Simulation summary

When an O atom (bonded to 1 In, 1 Ga and 1 Zn; 3.48 Å from the defect) at an O vacancy holding one H (charge +1; as H on metal; the missing O was bonded to 1 Ga and 2 Zn; nearest metals Ga at 1.8 Å, Zn at 2.1 Å, Zn at 2.8 Å, In at 3.1 Å and Ga at 3.7 Å) in reduced-density amorphous InGaZnO₄ (ρ = 4.75 g cm⁻³) is calculated with HSE06 on r²SCAN geometries (remark: such values missed their lab check; a learned potential made the glass), the NQCC C_Q for ¹⁷O is 4.78 MHz.
When an O atom (bonded to 2 In and 2 Zn; 3.72 Å from the defect) at an O vacancy holding two H (charge +2; as one H on metal and a hydroxyl; the missing O was bonded to 4 In; nearest metals In at 2.0 Å, In at 2.3 Å, In at 2.4 Å, In at 2.7 Å and In at 3.6 Å) in a-InGaZnO (In:Ga:Zn = 2:1:1) is calculated with HSE06 on r²SCAN geometries (remark: such values missed their lab check; a learned potential made the glass), the NQCC C_Q for ¹⁷O is -2.90 MHz.
We ran r²SCAN with semicore states on an O atom (bonded to 2 Ga and 1 Zn at 1.84 to 1.96 Å) in a-InGaZnO (In:Ga:Zn = 1:1:2) (quenched, defect-free, sample ID 4) (remark: such values missed their lab check; a learned potential made the glass) and found that its NQCC C_Q for ¹⁷O is 5.57 MHz.
When an O atom (bonded to 2 In and 1 Ga; 3.82 Å from the defect) at an O vacancy holding one H (charge +1; as H on metal; the missing O was bonded to 4 In; nearest metals In at 2.0 Å, In at 2.4 Å, In at 2.5 Å, In at 2.6 Å and In at 3.2 Å) in amorphous In-Ga oxide (In:Ga = 3:1) is calculated with HSE06 on r²SCAN geometries (remark: such values missed their lab check; a learned potential made the glass), the NQCC C_Q for ¹⁷O is 3.41 MHz.
We ran LAK on r²SCAN geometries on an O atom (bonded to 1 In and 3 Zn; to 1 In and 2 Zn without the defect; 3.75 Å from the defect) at interstitial H (charge +1; as a hydroxyl; nearest metals Zn at 2.4 Å, In at 2.5 Å, Ga at 2.6 Å, Ga at 2.9 Å and In at 2.9 Å) in a-InGaZnO (In:Ga:Zn = 3:1:2) (remark: such values missed their lab check; a learned potential made the glass; includes a lasting rearrangement of the glass) and found that its NQCC C_Q for ¹⁷O is 3.47 MHz.
We ran HSE06 on r²SCAN geometries on an O atom (bonded to 1 Ga and 3 Zn; 3.56 Å from the defect) at interstitial H (charge +1; as a hydroxyl; nearest metals Zn at 2.5 Å, Zn at 2.7 Å, Zn at 2.8 Å, Ga at 2.8 Å and Ga at 3.1 Å) in non-crystalline Ga-Zn oxide of metal composition Ga:Zn = 1:2 (remark: such values missed their lab check; a learned potential made the glass; includes a lasting rearrangement of the glass) and found that its NQCC C_Q for ¹⁷O is 2.21 MHz.
We ran HSE06 on r²SCAN geometries on an O atom (bonded to 3 In; to 4 In without the defect; 2.73 Å from the defect) at interstitial H (charge -1; as a hydroxyl; nearest metals In at 2.6 Å, In at 2.7 Å, In at 2.8 Å, In at 2.9 Å and In at 3.0 Å) in In₂O₃ with an amorphous structure (remark: such values missed their lab check; a learned potential made the glass; metals trap two of the electrons, and in HSE06 such forms are almost never as stable as charge +1; includes a lasting rearrangement of the glass) and found that its NQCC C_Q for ¹⁷O is 5.86 MHz.
We ran HSE06 on r²SCAN geometries on an O atom (bonded to 1 In and 2 Zn; 3.16 Å from the defect) at interstitial H (charge -1; as a hydroxyl; nearest metals Zn at 2.5 Å, In at 2.6 Å, In at 2.6 Å, Ga at 2.7 Å and Zn at 2.9 Å) in a-InGaZnO (In:Ga:Zn = 5:1:6) (remark: such values missed their lab check; a learned potential made the glass; it may ionize in a larger cell; metals trap two of the electrons, and in HSE06 such forms are almost never as stable as charge +1) and found that its NQCC C_Q for ¹⁷O is 5.52 MHz.